[PBEsol+DMFT] NiSn2 (Fm-3m): largest persistent d-electron local moment in the paramagnet = 0.036 μB, largest unscreened (instantaneous) d-shell local moment = 0.954 μB